Al on Sn's site next to Ta on Sn's site in rutile SnO2 [P42/mnm] (charge +1, spin 1/2, about Cs symmetry, nucleus: Sn with 6 O at 2.03 to 2.25 Å, 2.25 Å from the atom with the most spin) was studied in r²SCAN on HSE06 geometries (remark: the isotropic part lacks core polarization), where its isotropic ¹¹⁹Sn hyperfine coupling a equals 101 MHz and its axial ¹¹⁹Sn hyperfine coupling b (A∥ = a + 2b) equals 5.28 MHz.